| Compound | System | Method | Remark | Shortest Cl_ads–Ta_surf bond distance [angstrom] |
|---|---|---|---|---|
| SiMe3Cl adsorbed on bare cubic TaN(100), distorted | non-dissociative adsorption, θ = 0.65 nm⁻² | vdW-DF2 | the thin slab distorts; the surface is metastable, as it has a lower form; at best metastable, as a reacted form is lower in r2SCAN+rVV10 | 2.94 |